Calculated properties

formula; case; theory; remark; (0/-1) charge transition level above the a-La2O3 VBM [eV]
O-deficient site (V_O) with added H close to the a-La2O3/a-SiO2 interface; 2.4 Å into the a-La2O3 from interface 1; r²SCAN; "one site in one model; the glass itself may hold the carrier; a lower electronic state wasn't relaxed; includes a wider rearrangement of the stack; the same calculation in HSE06 missed its lab check"; 3.51